Simulation summary

cubic diamond (C), substitutional Si adjacent to a single vacancy, charge +1, spin 1/2, about C2h symmetry, nucleus: C with 3 C at 1.51 to 1.53 Å and 1 Si at 2.00 Å, 2.7 Å from the atom with the most spin, mean of 4 alike / PBEsol on HSE06 geometries / A_iso(¹³C) 13.9 MHz / axial component b of the carbon-13 hyperfine tensor (A∥ = a + 2b) 5.90 MHz / Voronoi spin population of the atom 0.050 electrons
3C-CSi (F-43m), P atom occupying a Si lattice site adjacent to a C-site vacancy, 3C polytype, charge +2, spin 1/2, about C3v symmetry, nucleus: C with 1 P at 1.82 Å and 3 Si at 1.91 Å, 1.82 Å from the atom with the most spin, mean of 3 alike / DD-PBE0 on HSE06 geometries / A_iso(¹³C) 15.4 MHz / axial component b of the carbon-13 hyperfine tensor (A∥ = a + 2b) 5.58 MHz / Voronoi spin population of the atom 0.051 electrons